DFT results

r2SCAN gives the (100) surface of RbO4Br in Pnma (14.1 Å film) an E_surf of 0.21 J m-2.
PBEsol+DMFT predicts that A15 Nb3Pt in Pm-3n has a largest paramagnetic-state d-shell local moment at long times of 0.151 Bohr magnetons and a max. instantaneous d moment of 1.737 Bohr magnetons.
PBEsol predicts that a neutral Y-on-Pd antisite (next to 3 Tl and 6 Y) in YPdTl in P31m (27-atom cell) has a mean density of states in a window of roughly ±0.4 eV centred on E_F of 0.601 states/eV per atom.
r²SCAN+SOC predicts that a (001)-oriented tetragonal Ta2Mn surface in I4/mmm (film thickness 4.8 Å) has an E_surf of 3.20 J m-2.
HSE06 predicts that O substituting for N in V4CP2N in P-3m1 (1 in 4) has a mean density of states in a window of roughly ±0.4 eV centred on E_F of 0.328 states/eV per atom.
HSE06 predicts that tetragonal Hf2VGe2 in P4/mbm has a calculated VBM–CBM gap of 0.00 eV.
r2SCAN predicts that a (001)-oriented orthorhombic TaMoB surface in Cmcm (film thickness 7.9 Å) has a mean NN distance of 2.213 Å, a z_max − z_min of the slab's atomic positions of 6.165 Å and a shortest nearest-neighbor distance of 1.776 Å.
PBEsol predicts that a (100)-oriented tetragonal BaCuSn3 surface in I4mm (film thickness 7.3 Å) has a mean NN distance of 2.812 Å, a z_max − z_min of the slab's atomic positions of 5.054 Å and a shortest nearest-neighbor distance of 2.534 Å.